{"compound": "F at 7.5 atoms per nm² sandwiched by MnP-type PtSi(010) on either side", "system": "bottom layer named first, in-plane close-packed directions parallel", "method": "r²SCAN", "remark": "an idealized interface", "mean Bader partial charge of F in the interlayer [e]": -0.89, "shortest F-Si contact [Å]": 1.59, "shortest F-Pt contact [Å]": 2.83}
{"compound": "C11b MoSi₂(110)/C11b MoSi₂(110) interface containing 2.8 × 10¹⁴ F atoms/cm²", "system": "bottom layer named first, in-plane close-packed directions parallel", "method": "r²SCAN", "remark": "an idealized interface", "mean Bader partial charge of F in the interlayer [e]": -0.94, "shortest F-Si contact [Å]": 1.74, "shortest F-Mo contact [Å]": 3.26}
{"compound": "the FeB-type TiSi(010) / 7.7 F atoms per nm² / FeB-type TiSi(010) junction", "system": "listed from the bottom up, close-packed rows parallel", "method": "r²SCAN", "remark": "an idealized interface", "mean Bader partial charge of F in the interlayer [e]": -0.79, "shortest F-Si contact [Å]": 2.60, "shortest F-Ti contact [Å]": 1.95}
{"compound": "Ir2Si-terminated MnP-type IrSi(101) / 7.3 F atoms per nm² / Ir2Si-terminated MnP-type IrSi(101) junction", "system": "layers listed bottom-up, with close-packed rows aligned and the two leads in twin orientation", "method": "r²SCAN", "remark": "an idealized interface; a lower structure may exist", "mean Bader partial charge of F in the interlayer [e]": -0.88, "shortest F-Si contact [Å]": 1.60, "shortest F-Ir contact [Å]": 2.48}
{"compound": "the Si-terminated fluorite CoSi2(111) / 11.4 F atoms per nm² / Si-terminated fluorite CoSi2(111) junction", "system": "listed from the bottom up, close-packed rows parallel, the two leads aligned", "method": "r²SCAN", "remark": "an idealized interface; a lower structure may exist", "mean Bader partial charge of F in the interlayer [e]": -0.87, "shortest F-Si contact [Å]": 1.59, "shortest F-Co contact [Å]": 3.19}